Computed values

| compound | symmetry | method | VBM offset between the two spin channels [eV] | opposite-spin conduction band edge above the CBM [eV] |
|---|---|---|---|---|
| triclinic AlCrGd3S7 | P1, no. 1 | r2SCAN meta-GGA | 0.01 | 0.01 |
| orthorhombic BiCa2CrO6 | Cmc21, no. 36 | r2SCAN+U | 1.13 | 0.90 |
| Ra2La4CuPtO10 | Cmmm | r2SCAN+U | 0.01 | 1.09 |
| monoclinic manganese tetrachloride (MnCl4) | P2/c, no. 13 | r2SCAN+U+rVV10 | 0.00 | 1.82 |
| cubic AmBr6Fr2Li | Fm-3m, no. 225 | r2SCAN+rVV10 | 0.88 | 2.68 |
| PbCu(SO4)(OH)2 | P21/m | r2SCAN+U+rVV10 | 0.95 | 1.50 |
| triclinic C26H22CuN4O10 | P-1, no. 2 | r2SCAN+rVV10 | 0.28 | 0.00 |
| monoclinic NiO4Ta | P2/c, no. 13 | r2SCAN+U | 0.24 | 1.90 |